First-principles data

- Al (space group Fm3̄m), cleavage through a sheet of Rh on Al sites in the (111) plane, 3.63 Rh atoms/nm² (1 per 4 primitive surface cells), charge-neutral supercell, cleaved between atomic layers 2.30 Å apart: RPBE on rescaled r2SCAN geometries (remark: the same calculation in r2SCAN missed its lab check) segregation energy per Rh atom from the bulk to the relaxed fracture surface (negative for an embrittler) 0.10 eV, relative change in relaxed work of separation with respect to the pure crystal 3.8 %